Computed values

At the r²SCAN+U level, olivine lithium manganese(II) phosphate shows a bulk modulus B of 92 GPa.
According to r²SCAN, Ca3Gd9Al13Si7O44N4 (space group C2) has a bulk modulus B of 182 GPa.
At the r²SCAN level, BaSr2V2O8 (space group R-3m) shows a bulk modulus B of 87 GPa.
According to r²SCAN+rVV10, half-Heusler ZrRuTe has a bulk modulus B of 156 GPa.
At the r²SCAN level, LaAgO3 (space group Pbcm) shows a bulk modulus B of 113 GPa.
According to r²SCAN+rVV10, CsSc17Hf5Se24S12 (space group P2/m) has a bulk modulus B of 27 GPa.
According to r²SCAN, YbIrIn (space group Pnma) has a bulk modulus B of 106 GPa.
According to r²SCAN, silver(II) sulphate (space group Pnma) has a bulk modulus B of 43 GPa.
At the r²SCAN level, Ag7CrO12 (space group F-43m) shows a bulk modulus B of 136 GPa.
At the r²SCAN level, Ti3WC4 (space group P63mc) shows a bulk modulus B of 297 GPa.
According to r²SCAN, Hf2TiWC4 (space group P2/m) has a bulk modulus B of 285 GPa.
At the r²SCAN level, AcMo6Se8 (space group R-3) shows a bulk modulus B of 72 GPa.
According to r²SCAN, VReSi4 (space group Cmmm) has a bulk modulus B of 223 GPa.
According to r²SCAN, BeSiO3 (space group Ibam) has a bulk modulus B of 92 GPa.
At the r²SCAN level, CdTi2O5 (space group Cmcm) shows a bulk modulus B of 173 GPa.
At the r²SCAN level, NaLi2VSi4O12 (space group P-1) shows a bulk modulus B of 69 GPa.
At the r²SCAN level, Y3HfSn8 (space group P-1) shows a bulk modulus B of 69 GPa.
According to r²SCAN+rVV10, IrB6O12 (space group R-3) has a bulk modulus B of 30 GPa.
At the r²SCAN+rVV10 level, BiRuO5 (space group P1) shows a bulk modulus B of 28 GPa.
At the r²SCAN level, Ba2Sc6C3Te6 (space group P-31m) shows a bulk modulus B of 68 GPa.
At the r²SCAN level, BaLa2NiO5 (space group I4/mcm) shows a bulk modulus B of 120 GPa.
At the r²SCAN level, CsGdNi4Si4 (space group P4/mmm) shows a bulk modulus B of 56 GPa.
According to GGA-PBEsol, PbSn3(PO4)4 (space group P21) has a bulk modulus B of 52 GPa.
According to r²SCAN, Ba11Ir4O24 (space group I41/a) has a bulk modulus B of 90 GPa.
According to GGA-PBEsol, Zr4PbB2N2 (space group P-6m2) has a bulk modulus B of 185 GPa.
At the r²SCAN+rVV10 level, Li3ZnGa2AlS7 (space group P1) shows a bulk modulus B of 55 GPa.
At the r²SCAN level, ZrGeSi (space group I41/amd) shows a bulk modulus B of 124 GPa.
According to r²SCAN+rVV10, Ag14Te (space group P4/nmm) has a bulk modulus B of 101 GPa.
At the r²SCAN level, Mo3NiB3 (space group Cmcm) shows a bulk modulus B of 319 GPa.
At the r²SCAN level, L12 NiAu3 (space group Pm-3m) shows a bulk modulus B of 162 GPa.
According to r²SCAN, Ti4VN5 (space group P63/mmc) has a bulk modulus B of 276 GPa.
According to r²SCAN, ZrNiPd2 (space group P63/mmc) has a bulk modulus B of 186 GPa.